Computed values

a (10-10) slab in vacuum with 6 cation layers cleaved from bulk wurtzite GaN (space group P6_3mc) (dopants in the middle layers: 1 Sc for Ga in a bare 2×1 cell of 33 Å²) was studied in r2SCAN+rVV10 (remark: not checked against measurements), where its solution energy (taking up rock-salt ScN and giving off wurtzite GaN) equals 1.076 eV per Sc and its magnitude of the doping-induced change in the vacuum-level step equals 0.08 eV.
a free-standing La<sub>2</sub>O<sub>3</sub> (0001) thin film of 6 cation layers (hexagonal, P-3m1) (Miller indices for a 3.9 × 3.9 × 6.1 Å cell, 2×2 supercell, unpassivated, 1 Sc_La per 53 Å² cell, dopants in the central layers) was studied in r2SCAN on r2SCAN+rVV10 geometries (remark: not checked against measurements), where its solution energy (taking up bixbyite Sc2O3 and giving off hexagonal La2O3) equals 0.989 eV per Sc and its magnitude of the doping-induced change in the vacuum-level step equals 0.47 eV.